Au2 La2 O10 Ti3 [Cmce, orthorhombic], elements: metals by HSE -> energy of the cheapest swap of two unlike atoms 2.26 eV
LiMgTiSbO6 [R3], elements: metals by r²SCAN -> energy of the cheapest swap of two unlike atoms -0.10 eV
La4CuSb4 [I-42m], elements: metals by r²SCAN (remark: another defect is cheaper) -> energy of the cheapest swap of two unlike atoms 5.58 eV
Mn5Si [C2/m] by r²SCAN -> energy of the cheapest swap of two unlike atoms 0.59 eV
CaBe2Sb2 [P-3m1], elements: metals by r²SCAN+rVV10 -> energy of the cheapest swap of two unlike atoms 3.08 eV
Ba1 Cu1 In1 S3 [Cmcm, orthorhombic], elements: metals by r²SCAN+rVV10 -> energy of the cheapest swap of two unlike atoms 1.15 eV
Ag1 Hg1 O4 V1 [Fdd2, orthorhombic] by r²SCAN -> energy of the cheapest swap of two unlike atoms 0.18 eV
cubic Laves phase YCo2 [Fd-3m], elements: metals by r²SCAN -> energy of the cheapest swap of two unlike atoms 2.17 eV
TiFeSb [P42/mmc] by r²SCAN -> energy of the cheapest swap of two unlike atoms 2.14 eV
Au7 Li16 Na6 [Fm3̄m, cubic], elements: metals by r²SCAN -> energy of the cheapest swap of two unlike atoms 0.38 eV
HfMoN [P4/nmm] by r²SCAN -> energy of the cheapest swap of two unlike atoms 3.17 eV
Be2 C2 Zr1 [P3̄m1, trigonal], elements: metals by r²SCAN -> energy of the cheapest swap of two unlike atoms 5.50 eV
Ga1 Pt1 [Pnma, orthorhombic], elements: metals by r²SCAN -> energy of the cheapest swap of two unlike atoms 2.81 eV
Al2 Mn1 Rh5 [P4/mmm, tetragonal], elements: metals by r²SCAN -> energy of the cheapest swap of two unlike atoms -0.42 eV
CsPt2Te3 [P-3m1] by r²SCAN+rVV10 -> energy of the cheapest swap of two unlike atoms 2.90 eV
As1 Tc1 [P2₁3, cubic], elements: metals by r²SCAN -> energy of the cheapest swap of two unlike atoms 3.27 eV